Simulation summary

A 2D sheet of ordered PbSe0.25S0.75 was studied in PET-OMAD-S (machine-learned potential) (remark: doubtful: the cell and its end members may not have kept one structure), where its energy of mixing from PbSe and PbS as such sheets equals 1.216 meV/atom.

Within optB88-vdW, a 2D sheet of ordered PbSe0.625S0.375 (remark: doubtful: the cell and its end members may not have kept one structure) is found to have an energy of mixing from PbSe and PbS as such sheets of 7.710 meV/atom.